DFT results

## strontium bromide (SrBr2) (R-3m)
DFT (LDA) results
computed E_g^dir: 4.142 eV